Simulation summary

monoclinic Sn3Ge3N8 (space group Pm), carbon atom occupying a nitrogen lattice site (site 1 of 8), 6.25% C-doped | LDA | net spin magnetisation per cell: 1 Bohr magnetons | maximum local spin moment: 0.734 Bohr magnetons
hexagonal W2MoN3 (space group P-6m2), titanium atom occupying a tungsten lattice site, 1 out of 8 | PBEsol | energy of substitution: -4.10 eV
tetragonal Zn3CdSe4 (space group I-42m) | PBE+D3(BJ) | shear modulus (VRH average): 18.18 GPa | Young's modulus (Voigt–Reuss–Hill average): 45.26 GPa
BiSbSe3 (space group R3m), sheet, 3 layers | HSE06 (remark: doubtful) | IP: 5.48 eV
KCl | r²SCAN | direction-averaged optical dielectric constant: 2.249 | direction-averaged n(0): 1.500 | optical anisotropy Δn (n_e − n_o): 0.000; vs experiment: electronic permittivity 2.2 (sylvite, above 10^12 Hz), refractive index 1.49 (at 1064 nm)
trigonal LuScO3 (space group P3m1), lead atom occupying a scandium lattice site, 1 out of 6 | MACE-MPA-0 (machine-learned potential) | energy of substitution: 6.70 eV
LaYAl2O6 (space group R32), neutral La vacancy, 40-atom cell, from the pure elements | LDA (remark: doubtful: it includes the strain energy of another functional's geometry) | formation energy E_f: 13.64 eV
tetragonal Zr2GeSiO8 (space group P-4m2), aluminum atom occupying a zirconium lattice site, 1 out of 4 | PBEsol (remark: doubtful) | energy of substitution: 3.78 eV
HfGeO4 (space group Cmmm), (100) surface, 13.1 Å film | optB86b-vdW | IP: 8.08 eV
cubic YTh3 (space group Pm-3m) | r²SCAN | V/N: 32.4 Å³ per atom
tetragonal InGaN2 (space group P-4m2), lead atom occupying an indium lattice site, biaxially strained by -0.5% in the ordered crystal's own (001) plane, 1 out of 8 | PBE (remark: doubtful: it includes the strain energy of another functional's geometry) | energy of substitution: 2.10 eV
trigonal Cd2HgSe3 (space group P3m1) | PBEsol | heat of formation: -0.45 eV atom⁻¹
monoclinic Sn2Ge3SiN8 (space group Cm), neutral vacancy on the nitrogen sublattice (site 5 of 6), 28-atom simulation cell, with respect to the elemental phases | PBE (remark: doubtful: it includes the strain energy of another functional's geometry) | formation energy E_f: 1.59 eV
HfTiO4 (space group C2/m), (001) surface, 19.5 Å film | optB88-vdW | conduction band minimum below the vacuum level: 5.40 eV
tetragonal Ba4Hf2Zr2S11O (space group I4/mmm) | LDA (remark: doubtful: it includes the strain energy of another functional's geometry) | heat of formation: -2.20 eV atom⁻¹
triclinic In4AlAs3PSb (space group P1) | PBEsol | ρ: 5.222 g/cm3 | mean nearest-neighbor separation: 2.530 Å | a-axis lattice constant: 6.039 Å | lattice constant b: 7.375 Å | unit-cell parameter c: 7.395 Å | average distance d_avg from P to the 4 nearest atoms: 2.517 Å